{"formula": "NaYP2O7 (sodium yttrium diphosphate)", "sg": "P21, no. 4", "xc": "HSE06", "computed direct gap Eg^dir [eV]": 7.03}
{"formula": "Rb2(N3)I", "sg": "P4/mbm, no. 127", "xc": "r2SCAN+rVV10", "theoretical density [g cm⁻³]": 3.68, "energy above the lowest-energy combination of other phases [meV/atom]": -12, "cohesive energy [eV atom⁻¹]": 3.66}
{"formula": "BaZnSb", "sg": "P3m1, no. 156", "xc": "r2SCAN+rVV10", "magnetic moment [Bohr magnetons per atom]": 0.00}
{"formula": "SrPb2Se3", "sg": "P-3m1, no. 164", "xc": "HSE06", "computed direct gap Eg^dir [eV]": 1.51}
{"formula": "Y2PdTe2", "sg": "P-4m2, no. 115", "xc": "r2SCAN+rVV10", "V/N [Å3/atom]": 25.7}
{"formula": "Be(N3)2", "sg": "P-4m2", "xc": "r2SCAN+rVV10", "ΔEf [eV atom⁻¹]": 0.18}
{"formula": "HfGeSi", "sg": "Cmcm, no. 63", "xc": "r²SCAN", "theoretical density [g cm⁻³]": 9.08, "energy above the lowest-energy combination of other phases [meV/atom]": 57, "cohesive energy [eV atom⁻¹]": 5.51, "electronic DOS g(EF) [per eV per atom]": 0.26}
{"formula": "CuGaSeS", "sg": "Pmm2, no. 25", "xc": "HSE06", "computed direct gap Eg^dir [eV]": 1.24, "theoretical density [g cm⁻³]": 4.96, "energy above the lowest-energy combination of other phases [meV/atom]": 22, "experiment": "CuGaSeS (I-42d): optical gap = 1.92 eV (temperature not clearly stated, probably 77 K, absorption)"}
{"formula": "Hg3As4O12", "sg": "P-31m, no. 162", "xc": "r2SCAN+rVV10", "average electron effective mass [m₀]": 0.23}
{"formula": "NH3F", "sg": "R-3m, no. 166", "xc": "rev-vdW-DF2", "magnetic moment [Bohr magnetons per atom]": 0.00}
{"formula": "Pd2AuIn", "sg": "I4/mmm", "xc": "PBEsol", "minimum eigenvalue of the electron-phonon resistivity tensor ρe-ph at 300 K [micro-ohm cm]": 2.67, "ratio of the largest to the smallest principal resistivity": 2.03, "electron-phonon resistivity at 77 K in the Ziman approximation [micro-ohm cm]": 0.79, "phonon-limited (1/ρ)(dρ/dT) at T = 300 K [% per K]": 0.35, "electron mean free time in the Drude model at 300 K [fs]": 28.1, "Drude plasma frequency ωp from PBEsol [eV]": 6.57}
{"formula": "ordered GaI0.5Br0.5", "sg": "Amm2, no. 38", "xc": "r2SCAN+rVV10", "computed bandgap [eV]": 0.77}
{"formula": "Al2B", "sg": "P-3m1", "xc": "r²SCAN", "V/N [Å3/atom]": 12.6}
{"formula": "CaGd2Al2O7", "sg": "I4/mmm, no. 139", "xc": "r²SCAN", "theoretical density [g cm⁻³]": 6.53, "energy above the lowest-energy combination of other phases [meV/atom]": 15, "cohesive energy [eV atom⁻¹]": 6.60}
{"formula": "Nb2TcH", "sg": "I4/mcm, no. 140", "xc": "r²SCAN", "magnetic moment [Bohr magnetons per atom]": 0.00}
{"formula": "ordered Cs0.2Li0.8Cl", "sg": "Cmmm, no. 65", "xc": "r²SCAN", "ΔEf [eV atom⁻¹]": -2.09}
{"formula": "Na2Li2TiS4", "sg": "I-42m, no. 121", "xc": "r2SCAN+rVV10", "theoretical density [g cm⁻³]": 1.82, "energy above the lowest-energy combination of other phases [meV/atom]": 44, "cohesive energy [eV atom⁻¹]": 4.00}
{"formula": "AlOI", "sg": "Pca21", "case": "gap: G0W0, wavelength: 230, thickness: 500", "xc": "an independent-particle absorption spectrum (r2SCAN+rVV10, shifted to G0W0's gap)", "Abbe value": 40.6}
{"formula": "NaAs", "sg": "P212121, no. 19", "xc": "r²SCAN", "remark": "without LO-TO splitting", "highest optical phonon frequency at Γ [1/cm]": 228}
{"formula": "BaNiPbSn3", "sg": "Cmcm, no. 63", "xc": "PBE", "ΔEf [eV atom⁻¹]": -0.35}
{"formula": "YRuB2", "sg": "Pnma, no. 62", "xc": "r2SCAN+rVV10", "maximum plasma frequency over all directions [eV]": 2.26, "difference between the maximum and minimum plasma frequencies [eV]": 0.18}
{"formula": "Ce2Ni2Sn", "sg": "Immm", "xc": "r²SCAN", "highest magnetic moment on any atom [μB]": 0.94, "spontaneous magnetization [T]": 0.22, "modulus of the electron spin polarization P(EF) [%]": 76, "energy of the lowest non-ferromagnetic order relative to the ferromagnetic state [meV per magnetic atom]": 11}
{"formula": "Zr4TcOs3", "sg": "Im-3m, no. 229", "xc": "r²SCAN", "ΔEf [eV atom⁻¹]": -0.61}
{"formula": "Ac2Zr3O9", "sg": "Pmma", "xc": "PBE0", "V/N [Å3/atom]": 15.0}